When H5 La1 Pt1 (P2_1, #4) is calculated with r2SCAN, the volumetric mass density is 7.64 g/cm^3, the energy above the lowest-energy combination of other phases is 15 meV atom⁻¹ and the cohesive energy per atom is 3.56 eV per atom.
We ran r2SCAN on Be2 Li1 O4 Y1 (I-4, #82) and found that its cell volume per atom is 9.0 A^3/atom.
When full-Heusler Sr2AuBi (nonmagnetic calculation) is calculated with r2SCAN+rVV10, the volumetric mass density is 7.80 g/cm^3 and the cohesive energy per atom is 3.53 eV per atom.
We ran DD-RSH-CAM with spin-orbit coupling on Rb2SnSb2 (Ibam) and found that its calculated DD-RSH-CAM direct–fundamental gap difference Eg,dir − Eg is 0.12 eV.